Computed values

r2SCAN meta-GGA gives Ca3Al4Si6 in P-3m1 an imaginary part of the dielectric constant due to interband transitions at 3 eV of 23 and an imaginary part of the dielectric constant due to interband transitions at 5 eV of 9.7.

r2SCAN+rVV10 gives Ag2PdGeSe4 in I-4 an imaginary part of the dielectric constant due to interband transitions at 0.5 eV of 35, an imaginary part of the dielectric constant due to interband transitions at 0.75 eV of 23, an imaginary part of the dielectric constant due to interband transitions at 1 eV of 11, an imaginary part of the dielectric constant due to interband transitions at 1.25 eV of 4.2, an imaginary part of the dielectric constant due to interband transitions at 1.5 eV of 6.1 and an imaginary part of the dielectric constant due to interband transitions at 2 eV of 4.3.

r2SCAN meta-GGA predicts that BaSrCa2Pt in P4/mmm has an imaginary part of the dielectric constant due to interband transitions at 3 eV of 4.4 and an imaginary part of the dielectric constant due to interband transitions at 5 eV of 2.7.

r2SCAN meta-GGA predicts that TaRuAs in Pnma has an imaginary part of the dielectric constant due to interband transitions at 0.5 eV of 32, an imaginary part of the dielectric constant due to interband transitions at 0.75 eV of 33, an imaginary part of the dielectric constant due to interband transitions at 1 eV of 33, an imaginary part of the dielectric constant due to interband transitions at 1.25 eV of 36, an imaginary part of the dielectric constant due to interband transitions at 1.5 eV of 36 and an imaginary part of the dielectric constant due to interband transitions at 2 eV of 28.

r2SCAN meta-GGA predicts that La2Pd2SiP in P-6m2 has an imaginary part of the dielectric constant due to interband transitions at 0.5 eV of 21, an imaginary part of the dielectric constant due to interband transitions at 0.75 eV of 29, an imaginary part of the dielectric constant due to interband transitions at 1 eV of 31, an imaginary part of the dielectric constant due to interband transitions at 1.25 eV of 23, an imaginary part of the dielectric constant due to interband transitions at 1.5 eV of 14 and an imaginary part of the dielectric constant due to interband transitions at 2 eV of 13.

r2SCAN meta-GGA predicts that Mg3Sc2TaN6 in C2/m has an imaginary part of the dielectric constant due to interband transitions at 0.5 eV of 20, an imaginary part of the dielectric constant due to interband transitions at 0.75 eV of 10, an imaginary part of the dielectric constant due to interband transitions at 1 eV of 4.1, an imaginary part of the dielectric constant due to interband transitions at 1.25 eV of 2.9, an imaginary part of the dielectric constant due to interband transitions at 1.5 eV of 2.3 and an imaginary part of the dielectric constant due to interband transitions at 2 eV of 1.3.

r2SCAN meta-GGA predicts that ordered In0.25Ga0.5Al0.25 in P4/mmm has an imaginary part of the dielectric constant due to interband transitions at 0.5 eV of 144, an imaginary part of the dielectric constant due to interband transitions at 0.75 eV of 146, an imaginary part of the dielectric constant due to interband transitions at 1 eV of 95, an imaginary part of the dielectric constant due to interband transitions at 1.25 eV of 66, an imaginary part of the dielectric constant due to interband transitions at 1.5 eV of 40 and an imaginary part of the dielectric constant due to interband transitions at 2 eV of 16.

r2SCAN meta-GGA predicts that ordered Hf1.5Zr0.5Cu in P4mm has an imaginary part of the dielectric constant due to interband transitions at 3 eV of 16 and an imaginary part of the dielectric constant due to interband transitions at 5 eV of 9.6.

r2SCAN meta-GGA gives Ti4Fe3Ni in Pmmm an imaginary part of the dielectric constant due to interband transitions at 3 eV of 21 and an imaginary part of the dielectric constant due to interband transitions at 5 eV of 12.

r2SCAN meta-GGA gives Cr2Ir3Zn in P4/mmm an imaginary part of the dielectric constant due to interband transitions at 0.5 eV of 98, an imaginary part of the dielectric constant due to interband transitions at 0.75 eV of 71, an imaginary part of the dielectric constant due to interband transitions at 1 eV of 55, an imaginary part of the dielectric constant due to interband transitions at 1.25 eV of 44, an imaginary part of the dielectric constant due to interband transitions at 1.5 eV of 38 and an imaginary part of the dielectric constant due to interband transitions at 2 eV of 31.

r2SCAN meta-GGA predicts that VRhIr2 in Amm2 has an imaginary part of the dielectric constant due to interband transitions at 0.5 eV of 51, an imaginary part of the dielectric constant due to interband transitions at 0.75 eV of 43, an imaginary part of the dielectric constant due to interband transitions at 1 eV of 38, an imaginary part of the dielectric constant due to interband transitions at 1.25 eV of 47, an imaginary part of the dielectric constant due to interband transitions at 1.5 eV of 54 and an imaginary part of the dielectric constant due to interband transitions at 2 eV of 58.

r2SCAN meta-GGA predicts that Cu4ZnS4 in I-42m has an imaginary part of the dielectric constant due to interband transitions at 3 eV of 3.0 and an imaginary part of the dielectric constant due to interband transitions at 5 eV of 5.0.

r2SCAN meta-GGA gives Ti3GaAl2 in Cmmm an imaginary part of the dielectric constant due to interband transitions at 3 eV of 13 and an imaginary part of the dielectric constant due to interband transitions at 5 eV of 12.

r2SCAN meta-GGA gives Y4AuC2S in P-6m2 an imaginary part of the dielectric constant due to interband transitions at 3 eV of 9.0 and an imaginary part of the dielectric constant due to interband transitions at 5 eV of 5.3.

r2SCAN+rVV10 predicts that Cs2SrInSb2 in Ibam has an imaginary part of the dielectric constant due to interband transitions at 3 eV of 9.4 and an imaginary part of the dielectric constant due to interband transitions at 5 eV of 3.5.

r2SCAN+rVV10 predicts that La2Tc2Br in P63/mmc has an imaginary part of the dielectric constant due to interband transitions at 0.5 eV of 14, an imaginary part of the dielectric constant due to interband transitions at 0.75 eV of 27, an imaginary part of the dielectric constant due to interband transitions at 1 eV of 25, an imaginary part of the dielectric constant due to interband transitions at 1.25 eV of 16, an imaginary part of the dielectric constant due to interband transitions at 1.5 eV of 20 and an imaginary part of the dielectric constant due to interband transitions at 2 eV of 14.

r2SCAN meta-GGA gives Sc3IrGa2AlGe2 in Amm2 an imaginary part of the dielectric constant due to interband transitions at 0.5 eV of 16, an imaginary part of the dielectric constant due to interband transitions at 0.75 eV of 6.3, an imaginary part of the dielectric constant due to interband transitions at 1 eV of 9.5, an imaginary part of the dielectric constant due to interband transitions at 1.25 eV of 21, an imaginary part of the dielectric constant due to interband transitions at 1.5 eV of 18 and an imaginary part of the dielectric constant due to interband transitions at 2 eV of 20.

r2SCAN meta-GGA gives LaGaAl in P-6m2 an imaginary part of the dielectric constant due to interband transitions at 0.5 eV of 9.2, an imaginary part of the dielectric constant due to interband transitions at 0.75 eV of 12, an imaginary part of the dielectric constant due to interband transitions at 1 eV of 14, an imaginary part of the dielectric constant due to interband transitions at 1.25 eV of 18, an imaginary part of the dielectric constant due to interband transitions at 1.5 eV of 20 and an imaginary part of the dielectric constant due to interband transitions at 2 eV of 15.

r2SCAN meta-GGA gives Sr2Au4Zn3Ga in P-4m2 an imaginary part of the dielectric constant due to interband transitions at 0.5 eV of 106, an imaginary part of the dielectric constant due to interband transitions at 0.75 eV of 64, an imaginary part of the dielectric constant due to interband transitions at 1 eV of 40, an imaginary part of the dielectric constant due to interband transitions at 1.25 eV of 32, an imaginary part of the dielectric constant due to interband transitions at 1.5 eV of 24 and an imaginary part of the dielectric constant due to interband transitions at 2 eV of 17.

r2SCAN meta-GGA predicts that LaAgAuIn in F-43m has an imaginary part of the dielectric constant due to interband transitions at 3 eV of 8.8 and an imaginary part of the dielectric constant due to interband transitions at 5 eV of 6.9.

r2SCAN meta-GGA predicts that Cu3Ag2Al8 in Cmmm has an imaginary part of the dielectric constant due to interband transitions at 3 eV of 22 and an imaginary part of the dielectric constant due to interband transitions at 5 eV of 4.3.

r2SCAN meta-GGA gives Pt2FeAl in P4/mmm an imaginary part of the dielectric constant due to interband transitions at 3 eV of 11 and an imaginary part of the dielectric constant due to interband transitions at 5 eV of 7.4.

r2SCAN meta-GGA predicts that CaIn6Ga in P4/mmm has an imaginary part of the dielectric constant due to interband transitions at 0.5 eV of 148, an imaginary part of the dielectric constant due to interband transitions at 0.75 eV of 91, an imaginary part of the dielectric constant due to interband transitions at 1 eV of 63, an imaginary part of the dielectric constant due to interband transitions at 1.25 eV of 62, an imaginary part of the dielectric constant due to interband transitions at 1.5 eV of 42 and an imaginary part of the dielectric constant due to interband transitions at 2 eV of 17.

r2SCAN meta-GGA predicts that LaMgAg2Au4 in R-3m has an imaginary part of the dielectric constant due to interband transitions at 0.5 eV of 74, an imaginary part of the dielectric constant due to interband transitions at 0.75 eV of 49, an imaginary part of the dielectric constant due to interband transitions at 1 eV of 38, an imaginary part of the dielectric constant due to interband transitions at 1.25 eV of 30, an imaginary part of the dielectric constant due to interband transitions at 1.5 eV of 28 and an imaginary part of the dielectric constant due to interband transitions at 2 eV of 16.

r2SCAN meta-GGA gives Ni7GaGe2 in I4/mmm an imaginary part of the dielectric constant due to interband transitions at 3 eV of 9.6 and an imaginary part of the dielectric constant due to interband transitions at 5 eV of 6.6.

r2SCAN meta-GGA predicts that Ta6Mo in I4/mmm has an imaginary part of the dielectric constant due to interband transitions at 3 eV of 17 and an imaginary part of the dielectric constant due to interband transitions at 5 eV of 16.

r2SCAN meta-GGA predicts that CaMg6Zn2 in P4/mmm has an imaginary part of the dielectric constant due to interband transitions at 0.5 eV of 73, an imaginary part of the dielectric constant due to interband transitions at 0.75 eV of 50, an imaginary part of the dielectric constant due to interband transitions at 1 eV of 35, an imaginary part of the dielectric constant due to interband transitions at 1.25 eV of 27, an imaginary part of the dielectric constant due to interband transitions at 1.5 eV of 25 and an imaginary part of the dielectric constant due to interband transitions at 2 eV of 15.

r2SCAN meta-GGA gives Sr2Ir3CuAs4 in P-4m2 an imaginary part of the dielectric constant due to interband transitions at 0.5 eV of 70, an imaginary part of the dielectric constant due to interband transitions at 0.75 eV of 49, an imaginary part of the dielectric constant due to interband transitions at 1 eV of 30, an imaginary part of the dielectric constant due to interband transitions at 1.25 eV of 20, an imaginary part of the dielectric constant due to interband transitions at 1.5 eV of 17 and an imaginary part of the dielectric constant due to interband transitions at 2 eV of 8.8.

r2SCAN meta-GGA predicts that AgZn14Ga in Amm2 has an imaginary part of the dielectric constant due to interband transitions at 3 eV of 10 and an imaginary part of the dielectric constant due to interband transitions at 5 eV of 2.0.

r2SCAN meta-GGA predicts that Rh2TiIn in P4/mmm has an imaginary part of the dielectric constant due to interband transitions at 0.5 eV of 31, an imaginary part of the dielectric constant due to interband transitions at 0.75 eV of 25, an imaginary part of the dielectric constant due to interband transitions at 1 eV of 19, an imaginary part of the dielectric constant due to interband transitions at 1.25 eV of 19, an imaginary part of the dielectric constant due to interband transitions at 1.5 eV of 15 and an imaginary part of the dielectric constant due to interband transitions at 2 eV of 20.

r2SCAN meta-GGA gives URh2Ge2 in I4/mmm an imaginary part of the dielectric constant due to interband transitions at 0.5 eV of 45, an imaginary part of the dielectric constant due to interband transitions at 0.75 eV of 44, an imaginary part of the dielectric constant due to interband transitions at 1 eV of 40, an imaginary part of the dielectric constant due to interband transitions at 1.25 eV of 28, an imaginary part of the dielectric constant due to interband transitions at 1.5 eV of 28 and an imaginary part of the dielectric constant due to interband transitions at 2 eV of 17.

r2SCAN meta-GGA gives Ca8Ag2Au in C2/m an imaginary part of the dielectric constant due to interband transitions at 3 eV of 1.8 and an imaginary part of the dielectric constant due to interband transitions at 5 eV of 2.7.